| formula | symmetry | functional | net magnetic moment μ [μB/atom] |
|---|---|---|---|
| Al<sub>2</sub>ZnSiN<sub>4</sub> | I-42m | r2SCAN meta-GGA | 0.00 |